Simulation summary

r2SCAN+rVV10 run on Rb5K3H8 (space group R-3m) finished: nearest neighbours (K–H) = 2.86 Å, nearest neighbours (Rb–H) = 2.91 Å
r2SCAN run on orthorhombic V2FeRh (space group Pmma) finished: nearest neighbours (V–Fe) = 2.47 Å, nearest neighbours (V–Rh) = 2.61 Å
r2SCAN+rVV10 run on triclinic FrP15 (space group P-1) finished: nearest neighbours (P–P) = 2.14 Å, nearest neighbours (Fr–P) = 3.67 Å
r2SCAN run on Ca2CoSi2 (space group C2/m) finished: nearest neighbours (Co–Si) = 2.27 Å, nearest neighbours (Ca–Si) = 2.90 Å
r2SCAN run on rhombohedral Ti3Ta2Al2 (space group R-3m) finished: nearest neighbours (Ti–Al) = 2.72 Å, nearest neighbours (Ti–Ta) = 2.78 Å
r2SCAN run on rhombohedral Mg2Nb2Ir3 (space group R-3m) finished: nearest neighbours (Nb–Ir) = 2.61 Å, nearest neighbours (Mg–Ir) = 2.80 Å
r2SCAN run on tetragonal Nb4GaAl (space group P4/mcc) finished: nearest neighbours (Al–Al) = 2.60 Å, nearest neighbours (Ga–Ga) = 2.60 Å, nearest neighbours (Nb–Ga) = 2.70 Å
r2SCAN run on hexagonal HfV4S8 (space group P6_3/mmc) finished: nearest neighbours (V–S) = 2.33 Å, nearest neighbours (Hf–S) = 2.52 Å
r2SCAN+rVV10 run on monoclinic Cs2BaThSe4 (space group P2/m) finished: nearest neighbours (Th–Se) = 2.89 Å, nearest neighbours (Ba–Se) = 3.22 Å, nearest neighbours (Cs–Se) = 3.54 Å
r2SCAN+rVV10 run on hexagonal BaCaTe2 (space group P6_3/mmc) finished: nearest neighbours (Ca–Te) = 3.21 Å, nearest neighbours (Ba–Te) = 3.47 Å
r2SCAN+rVV10 run on monoclinic SrSiAs2 (space group C2/c) finished: nearest neighbours (Si–As) = 2.33 Å, nearest neighbours (Sr–As) = 3.07 Å
r2SCAN+rVV10 run on monoclinic Bi2RhS4Cl (space group C2/m) finished: nearest neighbours (Rh–S) = 2.41 Å, nearest neighbours (Bi–S) = 2.65 Å, nearest neighbours (Bi–Cl) = 3.02 Å
r2SCAN run on monoclinic La6Rh2In (space group C2/m) finished: nearest neighbours (La–Rh) = 2.54 Å, nearest neighbours (La–In) = 3.43 Å
r2SCAN run on rhombohedral K2LiAl3F12 (space group R-3m) finished: nearest neighbours (Al–F) = 1.75 Å, nearest neighbours (Li–F) = 2.04 Å, nearest neighbours (K–F) = 2.77 Å
r2SCAN+rVV10 run on orthorhombic Na3BaSr2BiSb2 (space group Amm2) finished: nearest neighbours (Na–Bi) = 3.15 Å, nearest neighbours (Na–Sb) = 3.17 Å, nearest neighbours (Sr–Sb) = 3.48 Å, nearest neighbours (Ba–Sb) = 3.57 Å
r2SCAN+rVV10 run on BaCdSbCl (space group P4/nmm) finished: nearest neighbours (Cd–Sb) = 2.97 Å, nearest neighbours (Ba–Cl) = 3.07 Å
r2SCAN+rVV10 run on monoclinic InSbTe4 (space group C2/m) finished: nearest neighbours (In–Te) = 2.94 Å, nearest neighbours (Sb–Te) = 3.03 Å
r2SCAN+rVV10 run on orthorhombic Na5TaS4Cl2 (space group Amm2) finished: nearest neighbours (Ta–S) = 2.28 Å, nearest neighbours (Na–Cl) = 2.62 Å
r2SCAN run on tetragonal Sc2FeAl8 (space group P4/mmm) finished: nearest neighbours (Fe–Al) = 2.44 Å, nearest neighbours (Al–Al) = 2.62 Å, nearest neighbours (Sc–Al) = 2.89 Å
r2SCAN run on monoclinic SrYNiSe3 (space group C2/m) finished: nearest neighbours (Ni–Se) = 2.42 Å, nearest neighbours (Y–Se) = 2.83 Å, nearest neighbours (Sr–Se) = 3.12 Å
r2SCAN+U+rVV10 run on Fe7Sb10O18Br8 (space group P-1) finished: nearest neighbours (Fe–O) = 1.91 Å, nearest neighbours (Sb–O) = 1.94 Å, nearest neighbours (Fe–Br) = 2.61 Å
r2SCAN+rVV10 run on monoclinic Sr6Sb2PS (space group P2_1/c) finished: nearest neighbours (Sr–P) = 2.92 Å, nearest neighbours (Sr–S) = 2.94 Å, nearest neighbours (Sr–Sb) = 3.31 Å
r2SCAN+rVV10 run on triclinic C30H30O4 (space group P-1) finished: nearest neighbours (H–O) = 1.00 Å, nearest neighbours (C–H) = 1.08 Å, nearest neighbours (C–O) = 1.25 Å, nearest neighbours (C–C) = 1.35 Å
r2SCAN run on orthorhombic BiCoSe (space group Pmn2_1) finished: nearest neighbours (Co–Se) = 2.40 Å, nearest neighbours (Bi–Co) = 2.58 Å
r2SCAN run on tetragonal CsBaNpO4 (space group I4mm) finished: nearest neighbours (Np–O) = 1.99 Å, nearest neighbours (Ba–O) = 2.81 Å, nearest neighbours (Cs–O) = 2.81 Å
r2SCAN+rVV10 run on orthorhombic Ba4NBr3 (space group Pmn2_1) finished: nearest neighbours (Ba–N) = 2.48 Å, nearest neighbours (Ba–Br) = 3.30 Å
r2SCAN run on orthorhombic Ti6Zn5Al (space group Cmmm) finished: nearest neighbours (Ti–Zn) = 2.69 Å, nearest neighbours (Ti–Al) = 2.73 Å
r2SCAN+rVV10 run on monoclinic Sr2CaLaS4 (space group P2/m) finished: nearest neighbours (Ca–S) = 2.89 Å, nearest neighbours (La–S) = 2.92 Å, nearest neighbours (Sr–S) = 2.96 Å
r2SCAN+rVV10 run on hexagonal BaTe (space group P6_3/mmc) finished: nearest neighbours (Ba–Te) = 3.52 Å
r2SCAN run on Li2DyNpO6 (space group R-3) finished: nearest neighbours (Li–O) = 1.97 Å, nearest neighbours (Np–O) = 2.01 Å, nearest neighbours (Dy–O) = 2.27 Å
r2SCAN run on monoclinic K2Pt(NO2)4Br2 (space group P2_1/c) finished: nearest neighbours (N–O) = 1.22 Å, nearest neighbours (Pt–N) = 2.10 Å, nearest neighbours (Pt–Br) = 2.48 Å, nearest neighbours (K–O) = 2.78 Å
r2SCAN run on Sc3AgN (space group Imma) finished: nearest neighbours (Sc–N) = 2.22 Å, nearest neighbours (Sc–Ag) = 2.74 Å